We ran GGA-PBEsol on Pd₂TeSeS₂ (P2₁, No. 4) and found that its ΔE_mix vs. Pca21 PdSeS and Pca21 PdTeS is 8.538 meV atom⁻¹.
When Pd4Te3SeS4 (P1) is calculated with GGA-PBE (remark: doubtful: it includes the strain energy of another functional's geometry), the ΔE_mix vs. Pca21 PdSeS and Pca21 PdTeS is 7.618 meV atom⁻¹.